When BiScS$_{3}$ (bismuth scandium sulfide) (Pnma, #62) is calculated with r2SCAN (remark: without LO-TO splitting), the ω$_{max}$(Γ) is 355 1/cm.
When Al1 F1 Ge1 Sr1 (P4/nmm, #129) is calculated with HSE06, the calculated energy gap is 0.00 eV.
When Mg2Al2Se5 (P-3m1) is calculated with vdW-DF3-opt2, the volume per atom is 23.3 A^3/atom.
We ran r2SCAN on intermetallic Y$_{2}$IrZn (P2$_{1}$/m, #11) and found that its volume per atom is 22.3 A^3/atom.